First-principles data

1. M-phase (P21/c) Hf0.5Zr0.5O2 (-111) film with 3 layers of metal ions and vacuum on both sides, Hf and Zr ordered in alternating planes, 4 × (O → 2 F) per face per 44 Å² surface cell: r2SCAN+rVV10 (remark: not checked against measurements) layer-averaged bond length for cation layer 1 (layer 1 at the face with the higher vacuum level) 2.107 Å, layer-averaged bond length for cation layer 2 (layer 1 at the face with the higher vacuum level) 2.131 Å, layer-averaged bond length for cation layer 3 (layer 1 at the face with the higher vacuum level) 2.107 Å
2. free-standing wurtzite (P6_3mc) GaN(0001) slab with 6 cation layers, cell: 2×2, cell area: 35 Å², adsorbates per cell: 1 × (F⁻ on positive face + H⁺ on negative face): r2SCAN+rVV10 (remark: not checked against measurements; the relaxation didn't fully converge; without spin, though a triplet is lower in r2SCAN+rVV10; it may have no barrier to the lower form; only metastable) avg. bond length (cation layer no. 1 from the +P surface) 1.918 Å, avg. bond length (cation layer no. 2 from the +P surface) 1.945 Å, avg. bond length (cation layer no. 3 from the +P surface) 1.942 Å, avg. bond length (cation layer no. 4 from the +P surface) 1.942 Å, avg. bond length (cation layer no. 5 from the +P surface) 1.938 Å, avg. bond length (cation layer no. 6 from the +P surface) 1.911 Å
3. a free-standing (100) film of 8 cation layers cut from anatase (I41/amd) TiO2, 2×1 cell, with 4 NH3 taken up on each face per 72 Å² cell: r2SCAN+rVV10 (remark: not checked against measurements) average bond distance in metal layer 1 counting inward from the surface (mean of top and bottom) 1.930 Å, average bond distance in metal layer 2 counting inward from the surface (mean of top and bottom) 1.952 Å, average bond distance in metal layer 3 counting inward from the surface (mean of top and bottom) 1.942 Å, average bond distance in metal layer 4 counting inward from the surface (mean of top and bottom) 1.946 Å
4. free-standing rutile (P42/mnm) SnO2(100) slab with 6 cation layers, double-sided adsorption, 3 HF per side per (2×1) cell of 30 Å²: r2SCAN+rVV10 (remark: not checked against measurements) average bond distance in metal layer 1 counting inward from the surface (mean of top and bottom) 2.041 Å, average bond distance in metal layer 2 counting inward from the surface (mean of top and bottom) 2.060 Å, average bond distance in metal layer 3 counting inward from the surface (mean of top and bottom) 2.060 Å